When glassy SiAlBOxNy (Si:Al:B = 82:11:7, O:N = 90:10) is calculated with r²SCAN+rVV10 (remark: a learned potential made the glass), the mass density is 2.340 g/cm³, the Young's modulus is 78.804 GPa, the mean cationic coordination number ⟨CN⟩ is 3.921, the average bond length is 1.637 Å and the formation energy E_f is -2.710 eV atom⁻¹.

When glassy Sn0.78Zn0.17Hf0.05O1.83 is calculated with r²SCAN+rVV10 (remark: a learned potential made the glass), the mass density is 6.678 g/cm³, the Young's modulus is 122.214 GPa, the mean cationic coordination number ⟨CN⟩ is 5.731, the average bond length is 2.063 Å and the formation energy E_f is -1.826 eV atom⁻¹.

We ran r²SCAN+rVV10 on glassy HfSiOxNy (Hf:Si = 92:8, O:N = 52:48) (remark: a learned potential made the glass) and found that its mass density is 9.719 g/cm³, its Young's modulus is 173.241 GPa, its mean cationic coordination number ⟨CN⟩ is 5.910, its average bond length is 2.122 Å and its formation energy E_f is -2.674 eV atom⁻¹.

When glassy SiLaOxNy (Si:La = 72:28, O:N = 31:69) is calculated with r²SCAN+rVV10 (remark: a learned potential made the glass), the mass density is 4.200 g/cm³, the Young's modulus is 137.187 GPa, the mean cationic coordination number ⟨CN⟩ is 4.793, the average bond length is 2.068 Å and the formation energy E_f is -1.888 eV atom⁻¹.

When glassy Zr0.68Al0.16Si0.16O1.92 is calculated with r²SCAN+rVV10 (remark: a learned potential made the glass), the mass density is 4.768 g/cm³, the Young's modulus is 140.823 GPa, the mean cationic coordination number ⟨CN⟩ is 5.902, the average bond length is 2.043 Å and the formation energy E_f is -3.478 eV atom⁻¹.

We ran a learned potential on glassy Si0.17As0.33Te0.235Se0.265 and found that its mass density is 4.159 g/cm³, its total atomic number density is 31.149 atoms/nm³ and its MCN is 2.696.

When glassy Hf0.85W0.15O2.15 is calculated with r²SCAN+rVV10 (remark: a learned potential made the glass), the mass density is 8.770 g/cm³, the Young's modulus is 119.080 GPa, the mean cationic coordination number ⟨CN⟩ is 6.183, the average bond length is 2.069 Å and the formation energy E_f is -3.423 eV atom⁻¹.

We ran r²SCAN+rVV10 on glassy Ta0.77La0.12Al0.11O2.27 (remark: a learned potential made the glass) and found that its mass density is 7.11 g/cm³.

We ran r²SCAN+rVV10 on glassy Ga0.21Te0.79 (remark: a learned potential made the glass) and found that its mass density is 5.51 g/cm³.

We ran r²SCAN+rVV10 on glassy As0.23Te0.11Se0.66 (remark: a learned potential made the glass) and found that its mass density is 4.532 g/cm³, its Young's modulus is 14.738 GPa, its average coordination number Z is 2.270, its average bond length is 2.453 Å and its formation energy E_f is 0.023 eV atom⁻¹.

We ran r²SCAN+rVV10 on amorphous Sb32Si32Te36 (remark: a learned potential made the glass) and found that its mass density is 4.938 g/cm³, its Young's modulus is 29.837 GPa, its average coordination number Z is 2.987, its average bond length is 2.639 Å and its formation energy E_f is 0.085 eV atom⁻¹.

When glassy Zn0.8In0.2O1.1 is calculated with r²SCAN+rVV10 (remark: a learned potential made the glass), the mass density is 5.92 g/cm³.

When amorphous Ge40S34Se26 is calculated with r²SCAN+rVV10 (remark: a learned potential made the glass), the mass density is 3.73 g/cm³.

We ran r²SCAN+rVV10 on glassy Si0.14Sb0.54Se0.32 (remark: a learned potential made the glass) and found that its mass density is 5.036 g/cm³, its Young's modulus is 24.247 GPa, its average coordination number Z is 2.883, its average bond length is 2.660 Å and its formation energy E_f is -0.082 eV atom⁻¹.

We ran r²SCAN+rVV10 on amorphous Si82Na10Zr8 oxide (remark: a learned potential made the glass) and found that its mass density is 2.472 g/cm³, its Young's modulus is 68.512 GPa, its mean cationic coordination number ⟨CN⟩ is 4.244, its average bond length is 1.783 Å and its formation energy E_f is -2.977 eV atom⁻¹.

When glassy Si0.65Sc0.28Y0.07O1.825 is calculated with a learned potential, the mass density is 2.790 g/cm³, the total atomic number density is 71.653 atoms/nm³ and the mean cationic coordination number is 4.611.